| compound | symmetry | system | functional | remark | result |
|---|---|---|---|---|---|
| Zr5Te4 | I4/m | Ta substituting for Zr (12-fold site), 10% Ta | MS2 | - | DOS near E_F (about ±0.4 eV) 0.557 states/eV per atom |
| Zr3NbN3 | Cmcm | - | HSE06 | - | DOS near E_F (about ±0.4 eV) 0.377 states/eV per atom |
| tetragonal Ru3CoNiAl5 | P4mm | - | vdW-DF-cx | - | DOS near E_F (about ±0.4 eV) 0.579 states/eV per atom |
| T′-lanthanum copper oxide | - | selenium replacing oxygen (4-fold site), 1 in 20 | LDA | - | DOS near E_F (about ±0.4 eV) 0.301 states/eV per atom |
| MgAu6In | P-6m2 | - | HSE06 | doubtful | DOS near E_F (about ±0.4 eV) 0.270 states/eV per atom |
| rhombohedral Y2Hf3Zn2 | R3m | aluminum replacing zinc (next to 4 Hf, 4 Y and 3 Zn), 1 in 8 | r²SCAN+D3(BJ)-ATM+SOC | - | DOS near E_F (about ±0.4 eV) 0.666 states/eV per atom |
| CrMnSe4 | - | ultrathin sheet | r²SCAN+rVV10 | - | DOS near E_F (about ±0.4 eV) 0.348 states/eV per atom; spin polarization around the Fermi energy 57.70 %; largest local spin magnetic moment μ_spin 3.305 μB |
| Ti4CO5 | P-1 | neutral O vacancy (site 3 of 3), 30-atom cell | r²SCAN | - | DOS near E_F (about ±0.4 eV) 0.368 states/eV per atom |
| Sc6Zn5Si | Cmmm | - | HISS | - | DOS near E_F (about ±0.4 eV) 0.444 states/eV per atom |
| monoclinic Ir5Al6 | C2/m | tin replacing aluminum (12-fold site), 1 in 18 | HSE06 | - | DOS near E_F (about ±0.4 eV) 0.202 states/eV per atom |
| tetragonal Sr5Ge3 | I4/mcm | lanthanum replacing strontium (4-fold site), 5% La | r²SCAN | doubtful: the average over energy may be far from the value at the Fermi level itself, and can even change the other way | DOS near E_F (about ±0.4 eV) 0.333 states/eV per atom |
| Sc5Ge3 | P63/mcm | Mo substituting for Sc (8-fold site), 1 in 20 | WC | - | DOS near E_F (about ±0.4 eV) 0.693 states/eV per atom |